DFT results

Within GGA-PBEsol, orthorhombic ZrSi3CGe3 [Amm2, no. 38] is found to have a lowest optical phonon at the zone centre (negative if imaginary) of -74.99 cm⁻¹.